Calculated properties

Calculations on Ga₂BiSb in P4̄m2, no. 115 ((1,1) superlattice) with r2SCAN+rVV10 yield a computed band gap of 0.00 eV. With optPBE-vdW, we obtain for ZnCoPd₆ in P3̄m1, no. 164 ((2,2) superlattice) a computed band gap of 0.00 eV. With HSE12s, we obtain for ordered InSe₀.₅S₀.₅ in P4/mmm, no. 123 ((1,1) superlattice) a computed band gap of 0.00 eV. Calculations on Ta₄MnP in P4/mcc, no. 124 with HSE06 yield a computed band gap of 0.00 eV. With HSEsol, we obtain for PdCuTe₂Se₂ in P2/m, no. 10 ((1,1) superlattice) a computed band gap of 0.00 eV. Calculations on Nb2W2C3 in C2/m with OFR2 yield a computed band gap of 0.00 eV. With LDA, we obtain for Zr4CuAs in P4/mcc a computed band gap of 0.00 eV. Calculations on FeCo2Al in Fm-3m with r2SCAN yield a computed band gap of 0.00 eV. Calculations on HfNbSeSTe₂ in P3m1, no. 156 ((1,1) superlattice) with r2SCAN+rVV10 yield a computed band gap of 0.00 eV. In experiments on TiS2 (C6, P-3m1), the optical gap is 0.7 eV (298 K, Ti1+xS2, x near 0). With HSE06, we obtain for cubic titanium disulphide in Fd3̄m, no. 227 a computed band gap of 0.25 eV. Calculations on ordered AgInSe₀.₅S₀.₅Te in R3m, no. 160 ((1,1) superlattice) with HSE06 yield a computed band gap of 0.00 eV. With HSE06, we obtain for V₅Pt in Cmmm, no. 65 a computed band gap of 0.00 eV. Calculations on Cs₂PtH₂ in I4/mmm, no. 139 with LDA yield a computed band gap of 1.32 eV. With HSE06+D3, we obtain for a nanosheet of CaMgSbI (two monolayers in the same orientation, iodine above calcium) a computed band gap of 2.08 eV. Calculations on NbWS₄ in R3̄m, no. 166 ((1,1) superlattice) with LDA yield a computed band gap of 0.00 eV. Calculations on YLuGe₂ in Pbcm, no. 57 ((2,2) superlattice) with HSEsol+SOC yield a computed band gap of 0.00 eV.